Simulation summary

Crystal & Symmetry & Functional & Remark & ΔH$_{mix}$ relative to Sc$_4$GaN$_5$ (R$\bar{3}$m) and Sc$_4$AlN$_5$ (R$\bar{3}$m) [meV atom⁻¹] \\
\hline
Sc$_8$AlGaN$_{10}$ & R$\bar{3}$m & r2SCAN & doubtful: it includes the strain energy of another functional's geometry & 0.808 \\